RbLiBe2O3 (Cmcm) was studied in r²SCAN+rVV10, where its mass density equals 2.49 g/cm^3, its energy above the convex hull of competing phases equals 81 meV atom⁻¹ and its cohesive energy of the solid equals 5.06 eV/atom.
Within r²SCAN+U, BaBi2NiO6 (P21) is found to have a mass density of 8.41 g/cm^3 and an energy above the convex hull of competing phases of 51 meV atom⁻¹.
Within r²SCAN, LuCuAs2 (P4/nmm) is found to have a mass density of 9.01 g/cm^3, an energy above the convex hull of competing phases of 4 meV atom⁻¹, a cohesive energy of the solid of 4.33 eV/atom and a D(EF) of 0.19 per eV per atom.
Within GGA-PBE, ErGa2Pd (Cmcm, #63) is found to have a mass density of 9.31 g/cm^3, an energy above the convex hull of competing phases of -42 meV atom⁻¹ and a D(EF) of 0.40 per eV per atom.
Bi4I2O11Th3 (Cm, #8) was studied in r²SCAN+rVV10, where its mass density equals 8.99 g/cm^3 and its cohesive energy of the solid equals 5.72 eV/atom.
AuCl6Cs2I (C2/m, #12) was studied in r²SCAN, where its mass density equals 3.73 g/cm^3, its energy above the convex hull of competing phases equals -6 meV atom⁻¹ and its cohesive energy of the solid equals 2.62 eV/atom.
Within r²SCAN, LiNaO (C2/m, #12) is found to have a mass density of 2.26 g/cm^3, an energy above the convex hull of competing phases of 85 meV atom⁻¹ and a cohesive energy of the solid of 3.42 eV/atom.
Within r²SCAN, Li2HgO2 (Amm2) is found to have a mass density of 6.57 g/cm^3, an energy above the convex hull of competing phases of 104 meV atom⁻¹ and a cohesive energy of the solid of 3.23 eV/atom.
B4Li2Nb3O3 (P-3m1, #164) was studied in GGA-PBE, where its mass density equals 5.21 g/cm^3, its cohesive energy of the solid equals 6.27 eV/atom and its D(EF) equals 0.26 per eV per atom.
Cl4Li2V (Imma, #74) was studied in r²SCAN+rVV10, where its mass density equals 2.51 g/cm^3, its energy above the convex hull of competing phases equals 9 meV atom⁻¹ and its cohesive energy of the solid equals 3.88 eV/atom.
FeMn2Sb (Cmcm, #63) was studied in r²SCAN, where its mass density equals 7.70 g/cm^3, its cohesive energy of the solid equals 3.41 eV/atom and its D(EF) equals 0.64 per eV per atom.
Experiment gives YbCl2 (Pbca) a density of 5.27 g/cm³. Within r²SCAN, ytterbium dichloride (Pbca, #61) is found to have a mass density of 5.44 g/cm^3, an energy above the convex hull of competing phases of -20 meV atom⁻¹ and a cohesive energy of the solid of 4.16 eV/atom.
Within r²SCAN, Fe2AlSi (Fm-3m) is found to have a mass density of 6.48 g/cm^3, an energy above the convex hull of competing phases of 31 meV atom⁻¹, a cohesive energy of the solid of 4.64 eV/atom and a D(EF) of 0.63 per eV per atom.
Hf2Mg3S8Ta2 (P1, #1) was studied in r²SCAN, where its mass density equals 6.64 g/cm^3 and its cohesive energy of the solid equals 5.30 eV/atom.
Within r²SCAN, F6MoW (P2/c, #13) is found to have a mass density of 5.77 g/cm^3, an energy above the convex hull of competing phases of 162 meV atom⁻¹ and a cohesive energy of the solid of 4.76 eV/atom.
CsFeSnS3 (Cmcm) was studied in r²SCAN+rVV10, where its mass density equals 4.06 g/cm^3, its energy above the convex hull of competing phases equals 110 meV atom⁻¹ and its cohesive energy of the solid equals 3.86 eV/atom.
Within r²SCAN, CmBO3 (P21, #4) is found to have a mass density of 8.24 g/cm^3, an energy above the convex hull of competing phases of 21 meV atom⁻¹ and a cohesive energy of the solid of 6.87 eV/atom.
Within r²SCAN+rVV10, Y3Cu3Sb4 (I-43d) is found to have a mass density of 7.26 g/cm^3, an energy above the convex hull of competing phases of 1 meV atom⁻¹ and a cohesive energy of the solid of 4.51 eV/atom.
When ISSm (R-3m) is measured, the density is 5.25 g/cm³ (rhombohedral, direct density measurement). Within GGA-PBE, ISSm (R-3m, #166) is found to have a mass density of 4.73 g/cm^3 and an energy above the convex hull of competing phases of -25 meV atom⁻¹.
Br6LiMnRu (P2/m, #10) was studied in r²SCAN+U+rVV10, where its mass density equals 4.67 g/cm^3 and its energy above the convex hull of competing phases equals 11 meV atom⁻¹.
Within r²SCAN, rubidium fluoroborate (P42/nmc, #137) is found to have a mass density of 3.03 g/cm^3, an energy above the convex hull of competing phases of 11 meV atom⁻¹ and a cohesive energy of the solid of 4.99 eV/atom.
Experiment gives OsAsSe (P21/c) a density of 10.77 g/cm³ (arsenopyrite type, 298 K, X-ray density). Within r²SCAN, OsAsSe (P21/c) is found to have a mass density of 10.68 g/cm^3 and a cohesive energy of the solid of 4.80 eV/atom.
Within r²SCAN, orthorhombic magnesium tin nitride is found to have a mass density of 5.10 g/cm^3, an energy above the convex hull of competing phases of -111 meV atom⁻¹ and a cohesive energy of the solid of 4.14 eV/atom.
Co2O10Sr7 (Imm2, #44) was studied in r²SCAN, where its mass density equals 5.29 g/cm^3, its energy above the convex hull of competing phases equals 33 meV atom⁻¹, its cohesive energy of the solid equals 5.20 eV/atom and its D(EF) equals 0.17 per eV per atom.